Ni4AlSi2 [P21/m]; DFT (r2SCAN); mean atoms-in-molecules (AIM) basin volume for Ni 12.9 Å^3; mean atoms-in-molecules (AIM) basin volume for Al 5.8 Å^3; mean atoms-in-molecules (AIM) basin volume for Si 11.4 Å^3
Ra2Nb2O7 [Cmc21, No. 36]; DFT (r2SCAN); mean atoms-in-molecules (AIM) basin volume for Ra 26.1 Å^3; mean atoms-in-molecules (AIM) basin volume for Nb 10.0 Å^3; mean atoms-in-molecules (AIM) basin volume for O 14.9 Å^3
Ta5GaGe2 [I4/mcm, No. 140]; DFT (r2SCAN); mean atoms-in-molecules (AIM) basin volume for Ta 16.3 Å^3; mean atoms-in-molecules (AIM) basin volume for Ga 17.2 Å^3; mean atoms-in-molecules (AIM) basin volume for Ge 17.1 Å^3
Sr2AlVO6 [Fm-3m, No. 225]; DFT (r2SCAN); mean atoms-in-molecules (AIM) basin volume for Sr 14.5 Å^3; mean atoms-in-molecules (AIM) basin volume for Al 3.2 Å^3; mean atoms-in-molecules (AIM) basin volume for V 6.1 Å^3; mean atoms-in-molecules (AIM) basin volume for O 11.8 Å^3